* calcium platinum gold boride (CaPt2AuB) (P4mm): DFT (r2SCAN) room-temperature resistivity 8 μΩ-cm